r2SCAN on HSE06 geometries run on wurtzite GaN [No. 186], vacancy on the Ga sublattice adjacent to S on the N site (V_Ga–S_N), charge 0, spin 1, about C1 symmetry, nucleus: Ga with 4 N at 1.92 to 1.95 Å, 1.93 Å from the atom with the most spin finished: nuclear quadrupole coupling constant (NQCC) of gallium-69 = 11.7 MHz, spin density integrated over the atom's Voronoi cell = -0.006 electrons
HSE06 run on monoclinic Ga2O3, Li on the Ga site adjacent to Ca on the Ga site (Li_Ga–Ca_Ga), charge 0, spin 1/2, on the Ga site with 4 O at a mean 1.84 Å and the Ga site with 6 O at a mean 2.00 Å, about C1 symmetry, nucleus: Ga with 5 O at 1.87 to 2.04 Å, 3.95 Å from the atom with the most spin finished: nuclear quadrupole coupling constant (NQCC) of gallium-69 = 28.3 MHz, asymmetry parameter η = 0.33, spin density integrated over the atom's Voronoi cell = 0.001 electrons
HSE06 run on B1 MgO, N on the O site adjacent to Ga on the Mg site (N_O–Ga_Mg), charge -1, spin 1/2, about C4v symmetry, nucleus: Ga with 1 N at 1.90 Å and 4 O at 2.22 Å, part of the defect and with the most spin (remark: this charge is never the stable one) finished: nuclear quadrupole coupling constant (NQCC) of gallium-69 = -65.0 MHz, asymmetry parameter η = 0.00, spin density integrated over the atom's Voronoi cell = 0.405 electrons, net s-electron spin within the atom's projector augmented-wave sphere = 0.301 electrons, p-orbital spin population in the atom's PAW sphere = 0.086 electrons, d-projected spin magnetization within the atom's PAW sphere = -0.003 electrons
PBEsol on HSE06 geometries run on θ-Al2O3 [No. 12], N on the O site adjacent to Ga on the Al site (N_O–Ga_Al), charge 0, spin 1/2, on the Al site with 4 O at a mean 1.77 Å and the O site with 3 Al at a mean 1.79 Å, about C1 symmetry, nucleus: Ga with 3 O at 1.82 to 1.86 Å and 1 N at 1.85 Å, part of the defect, 1.85 Å from the atom with the most spin finished: nuclear quadrupole coupling constant (NQCC) of gallium-69 = 20.9 MHz, spin density integrated over the atom's Voronoi cell = 0.002 electrons
PBEsol on HSE06 geometries run on bixbyite In2O3 [No. 206], Mo on the In site adjacent to Ga on the In site (Mo_In–Ga_In), charge +2, spin 1/2, on the In site with 6 O at a mean 2.19 Å and the In site with 6 O at a mean 2.19 Å, about C1 symmetry, nucleus: Ga with 5 O at 1.89 to 2.10 Å, part of the defect, 3.51 Å from the atom with the most spin finished: nuclear quadrupole coupling constant (NQCC) of gallium-69 = 6.99 MHz, spin density integrated over the atom's Voronoi cell = 0.003 electrons
HSE06 run on rutile SnO2, N on the O site adjacent to Ga on the Sn site (N_O–Ga_Sn), charge -1, spin 1/2, about C2v symmetry, nucleus: Ga with 5 O at 1.98 to 2.04 Å and 1 N at 2.03 Å, part of the defect, 2.03 Å from the atom with the most spin (remark: the sign means little, as η is near 1) finished: nuclear quadrupole coupling constant (NQCC) of gallium-69 = 17.2 MHz, asymmetry parameter η = 0.93
DD-PBE0 on HSE06 geometries run on ZnGaInO4 [No. 10], Os on the Ga site (Os_Ga), Ga and Zn ordered in rows, charge 0, spin 3/2, about Cs symmetry, nucleus: Ga with 5 O at 1.92 to 2.00 Å, 3.19 Å from the atom with the most spin finished: nuclear quadrupole coupling constant (NQCC) of gallium-69 = 14.3 MHz, spin density integrated over the atom's Voronoi cell = -0.002 electrons